Calculated properties

Pd₃₂C [#221], spin polarization neglected / r²SCAN / ΔH_f 0.02 eV atom⁻¹
AlFeAc₂O₆ [#225] / r²SCAN / mass per unit volume 8.72 g/cm³ / formation energy with respect to competing phases 13 meV/atom / cohesive energy per atom 6.41 eV atom⁻¹
Zn3BeTe4 [P63mc], interstitial H / the study of a defect (r²SCAN+rVV10, against HSE06's band edges) / defect formation enthalpy at mid-gap E_F under the growth conditions most favourable to the defect 1.63 eV
AlCa₃P₃ [#62] / HSE / calculated band-gap energy 1.55 eV
Au₂ZrHf [#99] / r²SCAN / elastic shear modulus 64 GPa / Young modulus 167 GPa
GaCo₁₆Nb₁₆Ge₁₅ [#111] / GGA-PBEsol / average volume per atom 15.0 Å^3/atom
Y₂TeSe [#194] / r²SCAN+rVV10 / K_0 78 GPa
alpha-magnesium pyrophosphate(110) / r²SCAN / surface energy per unit area 0.70 J/m2
KNaCaO2 [P-3m1] / r²SCAN+rVV10 / exfoliation energy normalised by in-plane area 8.5 meV/Å^2
Zr₅Sc₄C₈ [#164] / r²SCAN / magnetic moment 0.00 μB/atom
AlMgSbTe [#7] / HSE / calculated band-gap energy 2.40 eV
Pb₂In₂LaK [#139] / r²SCAN+rVV10 / elastic shear modulus 19 GPa / Young modulus 50 GPa
distorted perovskite strontium hafnium sulfide, hafnium-site scandium / the study of a defect (r²SCAN, against HSE06's band edges) / defect formation enthalpy at mid-gap E_F under the growth conditions most favourable to the defect 0.22 eV
WBa₂O₅ [#62] / r²SCAN / ΔH_f -2.95 eV atom⁻¹
Ca₂AsI [#166] / r²SCAN / elastic shear modulus 22 GPa / Young modulus 53 GPa
NiAs-type magnesium selenide / G0W0 from r²SCAN (with r²SCAN's spin-orbit coupling added) / smallest direct bandgap in single-shot GW (G₀W₀) with spin–orbit effects 4.06 eV / calculated G₀W₀+SOC gap difference E_g(direct) − E_g(fundamental) 0.04 eV
Al₉Ac₂ [#139] / r²SCAN / average volume per atom 22.2 Å^3/atom
SnGa₄Ir₂Ru(001) [#118] / r²SCAN / surface energy per unit area 1.61 J/m2
RuCaO₄ [#60] / r²SCAN / elongation of the Wulff polyhedron 1.41 / equilibrium crystal shape (ECS) flatness 1.05 / ⟨γ⟩_Wulff 0.50 J/m2 / formation energy of a 5 nm nanoparticle -1.759 eV atom⁻¹
TmPt9Bi2 [P-3m1] / r²SCAN / elastic shear modulus 40 GPa / Young modulus 112 GPa
La5Ge2As2 [P-3m1] / r²SCAN+D4 / mass per unit volume 5.49 g/cm³ / formation energy with respect to competing phases 131 meV/atom / DOS at the Fermi level 0.29 per eV per atom
Co₇Ti₄Si₄ [#137] / r²SCAN / E_form of the lowest-energy stoichiometric antisite pair 2.51 eV
Ta₂KRbTe₂O₁₂(100) [#20] / r²SCAN / VBM depth below vacuum 6.55 eV
Au₁₁Cu₅Pd₄(001) [#12], slab: large / RPBE / H adsorption energy (RPBE) 0.22 eV / O adsorption energy (RPBE) 2.14 eV / RPBE adsorption energy of H relative to that of O -1.93 eV
Sr3AlN3 [P21/c] / HSE / calculated smallest direct band-gap energy E_g,dir 2.45 eV / calculated electronic band gap E_g with SOC included 2.45 eV
NaBaBiB₂O₆ [#2] / r²SCAN+rVV10 / energy separation to the next conduction band at the CBM 0.62 eV / smallest separation ΔE_min to the next band for near-edge hole states 0.01 eV / hole effective mass in the lightest direction 4.60 mₑ / effective hole mass m_h* along the direction of largest mass 18.22 mₑ / depth of the highest opposite-spin valence state below the valence band maximum 0.00 eV / energy separation to the next band at the valence band maximum 0.09 eV
Ni2In3 [P-3m1], (10-10) surface, no spin / r²SCAN / surface energy per unit area 1.19 J/m2
GaZn₁₀LiGe₈Se₁₆S₁₂ [#5] / r²SCAN+rVV10 / magnetic moment 0.00 μB/atom
PtMg₃Si₄P₈ [#81] / r²SCAN / magnetic moment 0.00 μB/atom
ScReC2 [P63/mmc] / r²SCAN / mass per unit volume 9.90 g/cm³ / formation energy with respect to competing phases 1 meV/atom / cohesive energy per atom 7.15 eV atom⁻¹ / DOS at the Fermi level 0.05 per eV per atom
PbMn₂ [#139] / r²SCAN / site magnetic moment (max.) 4.09 Bohr magnetons / volume magnetization μ_0M 0.00 T / modulus of the electron spin polarization P(E_F) 0.00 % / lowest energy among non-FM spin configurations, referenced to FM -16.8 meV per magnetic atom
Ti₂PbO₆(201̄) [#12] / r²SCAN / surface energy per unit area 0.94 J/m2